Simulation summary

Q: What does r2SCAN+rVV10 give for anatase-phase TiO2 in which 1 Mg and 2 Ta replace Ti atoms in a cell of 16 formula units (most stable configuration found, cell and ions fully relaxed, P-4m2 symmetry) (remark: not checked against measurements)?
A: The shortest cell length is 3.793 Å, the middle lattice parameter is 3.793 Å, the maximum lattice parameter is 9.627 Å, the cell volume divided by the number of formula units is 34.62 Å³ and the largest deviation of an atom from its ideal position is 0.15 Å.

Task: estimate the r2SCAN+rVV10 result for the 8-formula-unit anatase TiO2 supercell with 5 Sn substituted for Ti (single quasirandom supercell with P2 symmetry at zero stress) (remark: not checked against measurements).
Answer: shortest cell length 3.895 Å, middle lattice parameter 3.895 Å, maximum lattice parameter 10.099 Å, cell volume divided by the number of formula units 38.30 Å³ and largest deviation of an atom from its ideal position 0.13 Å

Q: What does r2SCAN+rVV10 give for Be-doped α-PbO2-type TiO2 (1 Be_Ti + 1 V_O per 8 f.u.) (lowest-energy configuration found, zero stress, space group P1) (remark: not checked against measurements; the α-PbO2-type cell is partly reconstructed; the α-PbO2-type cell's phonons weren't tested)?
A: The shortest cell length is 4.568 Å, the middle lattice parameter is 4.948 Å, the maximum lattice parameter is 5.477 Å, the cell volume divided by the number of formula units is 30.89 Å³ and the largest deviation of an atom from its ideal position is 1.34 Å.

Task: estimate the r2SCAN+rVV10 result for α-PbO2-type TiO2 with 1 Ca for Ti and 2 Ta for Ti in 8 formula units (lowest arrangement found, stress-free, space group C2) (remark: not checked against measurements; functionals give different forms of the α-PbO2-type cell; the α-PbO2-type cell's phonons weren't tested).
Answer: shortest cell length 4.673 Å, middle lattice parameter 4.999 Å, maximum lattice parameter 5.607 Å, cell volume divided by the number of formula units 32.73 Å³ and largest deviation of an atom from its ideal position 0.36 Å

Q: What does r2SCAN+rVV10 give for TiO2 (brookite, 16 f.u.) with Sc-for-Ti substitution (×2) and O vacancy (×1) (lowest-energy configuration found, zero stress, space group P1) (remark: not checked against measurements; the brookite cell's phonons weren't tested)?
A: The shortest cell length is 5.180 Å, the middle lattice parameter is 5.499 Å, the maximum lattice parameter is 9.282 Å, the cell volume divided by the number of formula units is 33.05 Å³ and the largest deviation of an atom from its ideal position is 0.39 Å.

Q: What does r2SCAN+rVV10 give for anatase TiO2 with 1 Gd for Ti and 1 Ta for Ti in 8 formula units (lowest arrangement found, stress-free, space group P1) (remark: not checked against measurements)?
A: The shortest cell length is 3.780 Å, the middle lattice parameter is 3.841 Å, the maximum lattice parameter is 10.180 Å, the cell volume divided by the number of formula units is 36.95 Å³ and the largest deviation of an atom from its ideal position is 0.61 Å.

Task: estimate the r2SCAN+rVV10 result for α-PbO2-type TiO2 with 2 Ga for Ti and 2 Ta for Ti in 8 formula units (lowest arrangement found, stress-free, space group Cc) (remark: not checked against measurements; the α-PbO2-type cell's phonons weren't tested).
Answer: shortest cell length 4.568 Å, middle lattice parameter 4.927 Å, maximum lattice parameter 5.531 Å, cell volume divided by the number of formula units 31.12 Å³ and largest deviation of an atom from its ideal position 0.08 Å

Q: What does r2SCAN+rVV10 give for anatase TiO2 with 6 Ge for Ti in 8 formula units (one quasi-random cell, stress-free, space group C2/m) (remark: not checked against measurements)?
A: The shortest cell length is 3.712 Å, the middle lattice parameter is 3.720 Å, the maximum lattice parameter is 9.213 Å, the cell volume divided by the number of formula units is 31.80 Å³ and the largest deviation of an atom from its ideal position is 0.07 Å.

Q: What does r2SCAN+rVV10 give for α-PbO2-type TiO2 with 4 Ta for Ti and 1 Ti vacancy in 12 formula units (lowest arrangement found, stress-free, space group P1) (remark: not checked against measurements; the α-PbO2-type cell's phonons weren't tested)?
A: The shortest cell length is 4.608 Å, the middle lattice parameter is 4.958 Å, the maximum lattice parameter is 5.584 Å, the cell volume divided by the number of formula units is 31.90 Å³ and the largest deviation of an atom from its ideal position is 0.25 Å.

Task: estimate the r2SCAN+rVV10 result for α-PbO2-structured TiO2 with 2 Ti replaced by Y and 2 O replaced by F in a cell of 8 formula units (lowest arrangement found, stress-free, space group Cc) (remark: not checked against measurements; the α-PbO2-type cell is partly reconstructed; the α-PbO2-type cell's phonons weren't tested).
Answer: shortest cell length 4.687 Å, middle lattice parameter 5.117 Å, maximum lattice parameter 5.513 Å, cell volume divided by the number of formula units 33.01 Å³ and largest deviation of an atom from its ideal position 0.64 Å

Q: What does r2SCAN+rVV10 give for α-PbO2-type TiO2 with 1 Al and 1 P both substituting for Ti per 8 formula units (lowest-energy configuration found, zero stress, space group C2) (remark: not checked against measurements; the α-PbO2-type cell's phonons weren't tested)?
A: The shortest cell length is 4.452 Å, the middle lattice parameter is 4.798 Å, the maximum lattice parameter is 5.361 Å, the cell volume divided by the number of formula units is 28.63 Å³ and the largest deviation of an atom from its ideal position is 0.23 Å.

Task: estimate the r2SCAN+rVV10 result for an anatase cell of 16 TiO2 units with nitrogen replacing 1 of the oxygen atoms and 1 H in the interstices (lowest-energy configuration found, zero stress, space group Pm) (remark: not checked against measurements).
Answer: shortest cell length 3.772 Å, middle lattice parameter 3.785 Å, maximum lattice parameter 9.540 Å, cell volume divided by the number of formula units 34.05 Å³ and largest deviation of an atom from its ideal position 0.42 Å